Simulation summary

DD-PBE0 on HSE06 geometries predicts that a nearest-neighbor As_Si–Zn_Si pair in elemental silicon-I (charge 0, spin 1/2, about Cs symmetry, nucleus: Si with 3 Si at 2.33 to 2.36 Å and 1 Zn at 2.41 Å, with the most spin, mean of 2 alike) (remark: the isotropic part lacks core polarization) has a ²⁹Si isotropic hyperfine coupling constant of -53.8 MHz and a ²⁹Si anisotropic hyperfine parameter b (with A∥ = a + 2b) of -19.2 MHz. HSE06 hybrid DFT predicts that the Zr_Si defect in alpha-quartz silicon(IV) oxide [P3221, #154] (charge -1, spin 1/2, about C2 symmetry, nucleus: Si with 4 O at 1.58 to 1.63 Å, 3.21 Å from the atom with the most spin, mean of 2 alike) (remark: a lower, rearranged state exists; the isotropic part lacks core polarization) has a ²⁹Si isotropic hyperfine coupling constant of 1.45 MHz and a ²⁹Si anisotropic hyperfine parameter b (with A∥ = a + 2b) of 0.33 MHz.